Fe-Pd-Cu compound FePdCu₂ (I4̄m2); r²SCAN; magnetization M: 0.9 μ_B/atom
MnHfF₆ (manganese hafnium fluoride) (Fm3̄m), FM configuration; HSE06; magnetization M: 0.6 μ_B/atom
Ta-Mn-Al compound Ta₂Mn₃Al (P4/mmm), -1.2% (110) biaxial strain; LDA+SOC; magnetization M: 0.2 μ_B/atom
BiVCl₆ (bismuth vanadium chloride) (R3̄), uniaxial strain ε = -1% along [0001]; BEEF-vdW; magnetization M: 0.2 μ_B/atom
Co-Pt compound Co₂Pt₃ (C2/m); MS0; magnetization M: 1.0 μ_B/atom
Cr-Mn-Fe compound CrMn₂Fe (Fm3̄m); rSCAN (remark: doubtful); magnetization M: 1.0 μ_B/atom
Co-Pt compound CoPt₇ (Fm3̄m); MS0 (remark: doubtful: the cell isn't fully relaxed); magnetization M: 0.5 μ_B/atom
Hf-Mn-Fe compound Hf₄MnFe₃ (P4/mmm), pressure: 8 GPa; revTPSS; magnetization M: 0.0 μ_B/atom
Rh-Co compound RhCo₇ (Fm3̄m); PBEsol; magnetization M: 1.6 μ_B/atom
EuNiSnGe₂ (europium nickel tin germanide) (I4mm); rMS-RPBEl; magnetization M: 1.4 μ_B/atom
Tb3Ga5O12 (Ia-3d); r²SCAN; magnetization M: 0.9 μ_B/atom
TbPdC₂ (terbium palladium carbide) (Amm2); PBEsol+SOC; magnetization M: 1.4 μ_B/atom
uranium digermanide (Cmmm); PBEsol+SOC; magnetization M: 0.5 μ_B/atom [expt.: saturation moment per atom 0.467 μB (low temperature)]
HgCrF₆ (mercury chromium fluoride) (R3̄); r²SCAN; magnetization M: 0.2 μ_B/atom
barium iron tantalate (P4/mmm), -1.6% (001) biaxial strain; r²SCAN (remark: not the ground state); magnetization M: 0.5 μ_B/atom
Ca₂ScRuO₆ (calcium scandium ruthenium oxide) (C2/m), using the Sr₂ScRuO₆ cell parameters; PBEsol; magnetization M: 0.3 μ_B/atom
Cu2CoI4 (Fmm2); HSE06; magnetization M: 0.0 μ_B/atom
TmMn₂Ge₂ (thulium manganese germanide) (I4/mmm); PBEsol; magnetization M: 1.1 μ_B/atom
CrPSe₄ (C2/m); BEEF-vdW; magnetization M: 0.4 μ_B/atom
Rh-Co compound RhCo₃ (P6̄m2); r²SCAN; magnetization M: 1.5 μ_B/atom
InMnAu2 (Fm-3m); WC; magnetization M: 1.0 μ_B/atom
OsS2Cl12 (C2/m), on the lattice of OsS2Br12; r2SCAN+rVV10; magnetization M: 0.1 μ_B/atom
Sc2FeCo (P4/mmm); PBEsol; magnetization M: 0.1 μ_B/atom
Fe-Co compound Fe₃Co (Immm), +4.5% (010) biaxial strain; BEEF-vdW; magnetization M: 2.4 μ_B/atom [expt.: unstrained Fe3Co (phase not stated): saturation moment per atom 2.5 μB (approximate peak value of Fe-Co alloys near this composition)]